We ran r2SCAN meta-GGA on LiNbO2 [P63/mmc] (at 4.5 GPa) and found that its electron effective mass is 1.62 m_e.
When Li2MnO2F [Cc] (+2% biaxial strain in the (001) plane, other dimensions held) is calculated with DFT (PBEsol), the electron effective mass is 0.64 m_e.
When a sheet of Sn6MgZnO8 (+2% biaxial strain in its plane) is calculated with DFT (PBEsol), the electron effective mass is 0.48 m_e.
When InGa3Se3S [P3m1] (+1% biaxial strain in the (0001) plane) is calculated with DFT-LDA, the electron effective mass is 0.10 m_e.
We ran rev-vdW-DF2 on tetragonal SiS2 [I-42d] and found that its electron effective mass is 0.45 m_e.
We ran r2SCAN meta-GGA on Sn2BiTaO6 [R-3] and found that its electron effective mass is 0.98 m_e.
When TiSi3C4 [P3m1] is calculated with DFT-LDA, the electron effective mass is 0.42 m_e.
We ran DFT (PBEsol) on Li6MnO4 [P63mc] and found that its electron effective mass is 1.03 m_e.
When In2AlN3 [Cmc21] is calculated with PW91, the electron effective mass is 0.12 m_e.
When CuInClBr [Amm2] is calculated with rev-vdW-DF2 (remark: doubtful), the electron effective mass is 0.37 m_e.
We ran DFT (PBEsol) on Ti2N2O [Cmc21] and found that its electron effective mass is 0.93 m_e.
We ran revPBE+D3(BJ) on NaInO2 [R-3m] (-2% uniaxial strain along [11-20]) and found that its electron effective mass is 0.30 m_e.
When Ga5InN6 [P3m1] (+1% biaxial strain in the (0001) plane, other dimensions held) is calculated with r2SCAN meta-GGA, the electron effective mass is 0.15 m_e.
We ran DFT (PBEsol) on BaSrScTaO6 [P4/nmm] and found that its electron effective mass is 0.54 m_e.
When Sr2ZrSnO6 [Pmm2] is calculated with SCAN, the electron effective mass is 0.33 m_e.
When In2GaP3 [P3m1] is calculated with DFT (PBEsol), the electron effective mass is 0.07 m_e.
When Pb3Zn3S5Se [P3m1] (on the lattice of Hg3Zn3S5Se) is calculated with DFT (PBEsol), the electron effective mass is 0.50 m_e.
When InAlSb2 [P3m1] is calculated with r2SCAN meta-GGA, the electron effective mass is 0.08 m_e.
When Al4Te2SeS [P3m1] is calculated with vdW-DF-C09, the electron effective mass is 0.60 m_e.
When rutile SnO2 [P42/mnm] is calculated with DFT (PBE), the electron effective mass is 0.16 m_e. In the lab, it shows an electron mass of 0.3 m_e (density-of-states).
When wurtzite GaP [P63mc] (-0.5% biaxial strain in the (0001) plane) is calculated with RPBE, the electron effective mass is 0.19 m_e. Experimentally, GaP (F-43m) has an electron mass of 0.25 m_e (n-type, cyclotron mass, B along [100], pulsed-field cyclotron resonance).
When In2Te5 [I4/m] is calculated with SCAN (remark: doubtful), the electron effective mass is 0.33 m_e.
We ran DFT (PBE) on Pb3HfZr2O9 [Cmmm] (remark: doubtful) and found that its electron effective mass is 0.27 m_e.
When InAl2PAs2 [I-4m2] is calculated with r2SCAN meta-GGA (remark: doubtful), the electron effective mass is 0.16 m_e.